[PBE] BiRuO3 (space group R3c, #161): enthalpy of formation = -0.93 eV per atom